formula & symmetry & case & theory & remark & density of states within about 0.2 eV of the Fermi level [states/eV per atom] \\
\hline
TiCu$_{3}$Al$_{2}$ & P6$_{3}$/mmc & (10$\bar{1}$0) surface plane, 3.5 Å film & DFT (LDA) & - & 0.801 \\
Y2PdAg & P4/mmm & (110) surface, 19.8 Å film & DFT-PBEsol & doubtful & 0.728 \\
ScPt$_{2}$Zn$_{2}$Ga$_{2}$ & R$\bar{3}$m & - & DFT-HSE06 & - & 0.387 \\
BaAg$_{2}$Zn$_{2}$ & I4/mmm & (100) surface plane, 9.4 Å film & DFT-HSE06 & - & 0.380 \\
Ti$_{3}$MoC$_{4}$ & I4/mmm & (100) surface plane, 10.7 Å film & DFT-HSE06 & - & 0.217 \\
Sc$_{2}$GaTe & Cmcm & (110) surface plane, 8.0 Å film & DFT-PBEsol & - & 0.983 \\
YAu2 & I4/mmm & (001) surface, 4.5 Å film & DFT-r2SCAN & - & 0.649 \\
LaRh$_{2}$B$_{2}$N & I4/mmm & (100) surface plane, 7.7 Å film & DFT-PBEsol & doubtful & 0.341 \\
MgAu2AgAl2 & P-3m1 & - & DFT (LDA) & - & 0.255 \\
WCo$_{2}$Ni & I4/mmm & (100) surface plane, 5.4 Å film & DFT-PBEsol & - & 1.633 \\
HfZr$_{4}$C$_{4}$ & I4/m & (101) surface plane, 11.8 Å film & r2SCAN+SOC & - & 0.379 \\
CoAuSn6 & R-3 & (11-20) surface, 12.6 Å film & HSEsol & - & 0.399 \\